crystal	case	functional	remark	result
Ru(CH3C(O)CHC(CH2)O)(acac)2 adsorbed on Ru(0001)	acac: acetylacetonate	optB88-vdW//rev-vdW-DF2	the same calculation in rev-vdW-DF2 missed its lab check; close to its periodic image, so may depend on the cell's size	formation energy (against Ru(s), CH4(g), H2O(g) and H2(g)) 12.24 eV
cyclo[C(CH₂CH₃)CH₂CH₂CHCH] surface species on molybdenum (110)	-	r²SCAN+rVV10//rev-vdW-DF2	the same calculation in rev-vdW-DF2 missed its lab check	formation energy (against CH4(g) and H2(g)) 4.91 eV
Cl on O's site in amorphous InGaZnO4	at an O site originally bonded to Ga at 1.83 Å, Ga at 1.85 Å, Zn at 1.96 Å, Fermi level at the conduction band minimum, against ½Cl2 and ½O2	hybrid DFT (HSE06)	a learned potential made the glass; not checked against measurements; one site in one model; the ion has left its site, so it's more like an interstitial near a neutral vacancy	formation energy (charge -1) 3.50 eV
CH2CHCHCH2O adsorbed on Rh(111)	-	r²SCAN+rVV10//rev-vdW-DF2	the same calculation in rev-vdW-DF2 missed its lab check; the slab's lower magnetic state isn't used	formation energy (against CH4(g), H2O(g) and H2(g)) 3.45 eV
Ni(cyclo[CCHCHCHCH])Cp adsorbed on Ni/Si-terminated NiSi(111)	-	optB88-vdW//rev-vdW-DF2	the same calculation in rev-vdW-DF2 missed its lab check	formation energy (against Ni(s), CH4(g) and H2(g)) 9.71 eV